Computed values

At the r²SCAN+rVV10 level, the (111) surface of La2C2Te in C2/m shows a work function of 2.70 eV. According to r²SCAN+rVV10, the (0001) Fe3GeTe2 surface in P63/mmc has a work function of 4.63 eV. At the r2SCAN level, the (100) YThN2 surface in I41/amd shows a work function of 2.17 eV. At the r2SCAN level, the (112) surface of Pt2CuGa in P4/mmm shows a work function of 4.84 eV. According to r2SCAN, the (001) BaAl2Ge2 surface in I4/mmm has a work function of 1.42 eV. According to r²SCAN+rVV10, the (110) surface of LaCoSb2 in P4/nmm has a work function of 3.71 eV. According to PBE, the (112) NbRh surface in P4/mmm has a work function of 3.90 eV. According to r2SCAN, the (112) surface of Mg3Pd2Au2 in I4/mmm has a work function of 4.22 eV. According to r2SCAN, the (110) Pt2ZnAl surface in Fm-3m has a work function of 4.99 eV. At the r2SCAN level, the (11-20) WOsB4 surface in P-6m2 shows a work function of 4.86 eV. At the r2SCAN level, the (321) surface of W5Si3 in I4/mcm shows a work function of 4.45 eV. At the r²SCAN+rVV10 level, the (10-10) surface of Ba3MgTe2S3 in P63/mcm shows a work function of 3.97 eV.